Calculated properties

Task: estimate the r²SCAN shifted to the HSE06 gap + spin-orbit coupling result for PbIn₂Br₆ (R3, No. 146).
Answer: onset of direct absorption at 1 per μm 2.95 eV, calculated onset above band gap 0.29 eV, onset of direct absorption at 10 per μm 3.84 eV, direct absorption at 589 nm 0.00 per μm and efficiency of an ideal solar cell 0.5 μm thick by direct absorption 4.7 %

Task: estimate the r²SCAN+rVV10 shifted to the HSE06 gap result for Tl₃GdI₆ (C2, No. 5).
Answer: onset of direct absorption at 1 per μm 4.33 eV, calculated onset above band gap 1.04 eV, onset of direct absorption at 10 per μm 4.59 eV, direct absorption at 589 nm 0.00 per μm and efficiency of an ideal solar cell 0.5 μm thick by direct absorption 0.2 %

Q: What does r²SCAN+U shifted to the HSE06 gap give for CrO(OH) (Pmn2₁, No. 31)?
A: The onset of direct absorption at 1 per μm is 4.59 eV, the calculated onset above band gap is 0.24 eV, the onset of direct absorption at 10 per μm is 4.87 eV, the direct absorption at 589 nm is 0.00 per μm and the efficiency of an ideal solar cell 0.5 μm thick by direct absorption is 0.0 %.

Q: What does r²SCAN shifted to the HSE06 gap give for Na₃Cd₂PaS₆ (C2/m, No. 12)?
A: The onset of direct absorption at 1 per μm is 3.17 eV, the calculated onset above band gap is 0.15 eV, the onset of direct absorption at 10 per μm is 3.39 eV, the direct absorption at 589 nm is 0.00 per μm and the efficiency of an ideal solar cell 0.5 μm thick by direct absorption is 2.8 %.

Q: What does r²SCAN shifted to the HSE06 gap give for LiGaH3 (P21/c)?
A: The onset of direct absorption at 1 per μm is 4.69 eV, the calculated onset above band gap is 0.73 eV, the onset of direct absorption at 10 per μm is 4.92 eV, the direct absorption at 589 nm is 0.00 per μm and the efficiency of an ideal solar cell 0.5 μm thick by direct absorption is 0.0 %.

Q: What does r²SCAN shifted to the HSE06 gap + spin-orbit coupling give for beta-Na₂UO₄ (Pbca, No. 61)?
A: The onset of direct absorption at 1 per μm is 3.76 eV, the calculated onset above band gap is 0.15 eV, the onset of direct absorption at 10 per μm is 4.58 eV, the direct absorption at 589 nm is 0.00 per μm and the efficiency of an ideal solar cell 0.5 μm thick by direct absorption is 0.4 %.

Q: What does r²SCAN shifted to the HSE06 gap give for Th₂Ta₂O₉ (C222₁, No. 20)?
A: The onset of direct absorption at 1 per μm is 5.22 eV, the calculated onset above band gap is 0.27 eV, the onset of direct absorption at 10 per μm is 5.53 eV, the direct absorption at 589 nm is 0.00 per μm and the efficiency of an ideal solar cell 0.5 μm thick by direct absorption is 0.0 %.

Q: What does r²SCAN shifted to the HSE06 gap give for ZnTeO₃ (P2₁/c, No. 14)?
A: The onset of direct absorption at 1 per μm is 3.79 eV, the calculated onset above band gap is 0.04 eV, the onset of direct absorption at 10 per μm is 4.78 eV, the direct absorption at 589 nm is 0.00 per μm and the efficiency of an ideal solar cell 0.5 μm thick by direct absorption is 0.3 %.

Task: estimate the r²SCAN+rVV10 shifted to the HSE06 gap result for ZrSn2F8 (C2/m).
Answer: onset of direct absorption at 1 per μm 5.11 eV, calculated onset above band gap 0.06 eV, onset of direct absorption at 10 per μm 5.22 eV, direct absorption at 589 nm 0.00 per μm and efficiency of an ideal solar cell 0.5 μm thick by direct absorption 0.0 %

Task: estimate the r²SCAN+U shifted to the HSE06 gap result for CrF₂ (P2₁/c, No. 14).
Answer: onset of direct absorption at 1 per μm 4.01 eV, calculated onset above band gap 0.27 eV, onset of direct absorption at 10 per μm 5.14 eV, direct absorption at 589 nm 0.00 per μm and efficiency of an ideal solar cell 0.5 μm thick by direct absorption 0.0 %

Task: estimate the r²SCAN+U shifted to the HSE06 gap result for FeScO3 (P63/mmc).
Answer: onset of direct absorption at 1 per μm 3.20 eV, calculated onset above band gap 0.16 eV, onset of direct absorption at 10 per μm 4.38 eV, direct absorption at 589 nm 0.00 per μm and efficiency of an ideal solar cell 0.5 μm thick by direct absorption 2.6 %

Q: What does r²SCAN shifted to the HSE06 gap + spin-orbit coupling give for RbPb3Cl7 (C2/m)?
A: The onset of direct absorption at 1 per μm is 3.69 eV, the calculated onset above band gap is 0.17 eV, the onset of direct absorption at 10 per μm is 3.78 eV, the direct absorption at 589 nm is 0.00 per μm and the efficiency of an ideal solar cell 0.5 μm thick by direct absorption is 0.6 %.

Q: What does r²SCAN shifted to the HSE06 gap give for AgAlGe₂O₆ (C2/c, No. 15)?
A: The onset of direct absorption at 1 per μm is 4.47 eV, the calculated onset above band gap is 1.23 eV, the onset of direct absorption at 10 per μm is 6.03 eV, the direct absorption at 589 nm is 0.00 per μm and the efficiency of an ideal solar cell 0.5 μm thick by direct absorption is 0.2 %.

Q: What does r²SCAN+rVV10 shifted to the HSE06 gap give for C₄H₆Cl₂CuN₂O₂ (Pc, No. 7)?
A: The onset of direct absorption at 1 per μm is 3.62 eV, the calculated onset above band gap is 0.24 eV, the onset of direct absorption at 10 per μm is 3.93 eV, the direct absorption at 589 nm is 0.00 per μm and the efficiency of an ideal solar cell 0.5 μm thick by direct absorption is 0.8 %.

Task: estimate the r²SCAN+rVV10 shifted to the HSE06 gap result for C₉H₁₁Cl₃N₂O₃ (P1̄, No. 2).
Answer: onset of direct absorption at 1 per μm 4.91 eV, calculated onset above band gap 0.06 eV, onset of direct absorption at 10 per μm 5.32 eV, direct absorption at 589 nm 0.00 per μm and efficiency of an ideal solar cell 0.5 μm thick by direct absorption 0.0 %

Task: estimate the r²SCAN+rVV10 shifted to the HSE06 gap result for CH4AgClN2S (Pbca).
Answer: onset of direct absorption at 1 per μm 4.04 eV, calculated onset above band gap 0.08 eV, onset of direct absorption at 10 per μm 4.35 eV, direct absorption at 589 nm 0.00 per μm and efficiency of an ideal solar cell 0.5 μm thick by direct absorption 0.0 %

Task: estimate the r²SCAN+rVV10 shifted to the HSE06 gap result for TlPbBiCl6 (P-31c).
Answer: onset of direct absorption at 1 per μm 3.79 eV, calculated onset above band gap 0.10 eV, onset of direct absorption at 10 per μm 4.49 eV, direct absorption at 589 nm 0.00 per μm and efficiency of an ideal solar cell 0.5 μm thick by direct absorption 0.3 %

Q: What does r²SCAN+rVV10 shifted to the HSE06 gap give for C10H8CoN14 (C2/c)?
A: The onset of direct absorption at 1 per μm is 3.89 eV, the calculated onset above band gap is 0.42 eV, the onset of direct absorption at 10 per μm is 3.93 eV, the direct absorption at 589 nm is 0.00 per μm and the efficiency of an ideal solar cell 0.5 μm thick by direct absorption is 0.3 %.

Task: estimate the r²SCAN shifted to the HSE06 gap result for YAgMgF₆ (P4₂nm, No. 102).
Answer: onset of direct absorption at 1 per μm 5.87 eV, calculated onset above band gap 0.94 eV, onset of direct absorption at 10 per μm 8.28 eV, direct absorption at 589 nm 0.00 per μm and efficiency of an ideal solar cell 0.5 μm thick by direct absorption 0.0 %

Q: What does r²SCAN+rVV10 shifted to the HSE06 gap give for C₆H₈N₄O₆S₂ (C2/c, No. 15)?
A: The onset of direct absorption at 1 per μm is 4.96 eV, the calculated onset above band gap is 0.14 eV, the onset of direct absorption at 10 per μm is 5.49 eV, the direct absorption at 589 nm is 0.00 per μm and the efficiency of an ideal solar cell 0.5 μm thick by direct absorption is 0.0 %.

Q: What does r²SCAN+rVV10 shifted to the HSE06 gap give for C₁₃H₁₃F₃N₂O₂ (P1̄, No. 2)?
A: The onset of direct absorption at 1 per μm is 4.12 eV, the calculated onset above band gap is 0.02 eV, the onset of direct absorption at 10 per μm is 4.12 eV, the direct absorption at 589 nm is 0.00 per μm and the efficiency of an ideal solar cell 0.5 μm thick by direct absorption is 0.0 %.

Task: estimate the r²SCAN shifted to the HSE06 gap result for PtGaF₆ (P1̄, No. 2).
Answer: onset of direct absorption at 1 per μm 3.21 eV, calculated onset above band gap 0.05 eV, onset of direct absorption at 10 per μm 4.30 eV, direct absorption at 589 nm 0.00 per μm and efficiency of an ideal solar cell 0.5 μm thick by direct absorption 2.5 %

Q: What does r²SCAN+rVV10 shifted to the HSE06 gap give for C₁₃H₂₀Br₂O₅ (P1, No. 1)?
A: The onset of direct absorption at 1 per μm is 5.81 eV, the calculated onset above band gap is 0.08 eV, the onset of direct absorption at 10 per μm is 6.26 eV, the direct absorption at 589 nm is 0.00 per μm and the efficiency of an ideal solar cell 0.5 μm thick by direct absorption is 0.0 %.

Task: estimate the r²SCAN shifted to the HSE06 gap result for beta-NaVO3 (Pnma).
Answer: onset of direct absorption at 1 per μm 4.72 eV, calculated onset above band gap 0.06 eV, onset of direct absorption at 10 per μm 4.85 eV, direct absorption at 589 nm 0.00 per μm and efficiency of an ideal solar cell 0.5 μm thick by direct absorption 0.0 %

Q: What does r²SCAN shifted to the HSE06 gap give for Cs3(HSeO4)(SeO4) (P21/m)?
A: The onset of direct absorption at 1 per μm is 6.53 eV, the calculated onset above band gap is 0.72 eV, the onset of direct absorption at 10 per μm is 7.19 eV, the direct absorption at 589 nm is 0.00 per μm and the efficiency of an ideal solar cell 0.5 μm thick by direct absorption is 0.0 %.

Q: What does r²SCAN+rVV10 shifted to the HSE06 gap give for Ba(H₂PO₂)₂ (Ccce, No. 68)?
A: The onset of direct absorption at 1 per μm is 7.12 eV, the calculated onset above band gap is 0.54 eV, the onset of direct absorption at 10 per μm is 7.59 eV, the direct absorption at 589 nm is 0.00 per μm and the efficiency of an ideal solar cell 0.5 μm thick by direct absorption is 0.0 %.

Q: What does r²SCAN+U+rVV10 shifted to the HSE06 gap give for Fe₄(C₂O₄)(PO₄)₂·2H₂O (P2₁/c, No. 14)?
A: The onset of direct absorption at 1 per μm is 2.91 eV, the calculated onset above band gap is 0.01 eV, the onset of direct absorption at 10 per μm is 5.90 eV, the direct absorption at 589 nm is 0.00 per μm and the efficiency of an ideal solar cell 0.5 μm thick by direct absorption is 3.3 %.

Q: What does r²SCAN+U shifted to the HSE06 gap give for Sr₂FeAs₂O₆ (C2/m, No. 12)?
A: The onset of direct absorption at 1 per μm is 3.98 eV, the calculated onset above band gap is 0.72 eV, the onset of direct absorption at 10 per μm is 4.33 eV, the direct absorption at 589 nm is 0.00 per μm and the efficiency of an ideal solar cell 0.5 μm thick by direct absorption is 0.4 %.

Q: What does r²SCAN shifted to the HSE06 gap give for NaPdGaO₄ (Imma, No. 74)?
A: The onset of direct absorption at 1 per μm is 3.26 eV, the calculated onset above band gap is 0.60 eV, the onset of direct absorption at 10 per μm is 3.82 eV, the direct absorption at 589 nm is 0.00 per μm and the efficiency of an ideal solar cell 0.5 μm thick by direct absorption is 2.0 %.

Q: What does r²SCAN+rVV10 shifted to the HSE06 gap give for C8H8O2 (P-1)?
A: The onset of direct absorption at 1 per μm is 4.22 eV, the calculated onset above band gap is 0.16 eV, the onset of direct absorption at 10 per μm is 4.48 eV, the direct absorption at 589 nm is 0.00 per μm and the efficiency of an ideal solar cell 0.5 μm thick by direct absorption is 0.0 %.

Task: estimate the r²SCAN shifted to the HSE06 gap result for TlCu(BF₄)₂ (R3̄, No. 148).
Answer: onset of direct absorption at 1 per μm 4.51 eV, calculated onset above band gap 0.75 eV, onset of direct absorption at 10 per μm 8.81 eV, direct absorption at 589 nm 0.00 per μm and efficiency of an ideal solar cell 0.5 μm thick by direct absorption 0.0 %

Task: estimate the r²SCAN+rVV10 shifted to the HSE06 gap result for Rb₃SrMg₂Cl₉ (P3̄m1, No. 164).
Answer: onset of direct absorption at 1 per μm 6.68 eV, calculated onset above band gap 0.39 eV, onset of direct absorption at 10 per μm 7.38 eV, direct absorption at 589 nm 0.00 per μm and efficiency of an ideal solar cell 0.5 μm thick by direct absorption 0.0 %